DFT results

| Crystal | Symmetry | Method | Density of states within about 0.2 eV of the Fermi energy [states/eV per atom] | Average electron speed at the Fermi level [10⁵ m/s] | Near-E<sub>F</sub> spin polarization [%] | Maximum spin magnetic moment on a single atom [μ_B] |
|---|---|---|---|---|---|---|
| Co<sub>2</sub>MnNi | Pmm2 | RPBE | 1.394 | 1.996 | -2.99 | 2.717 |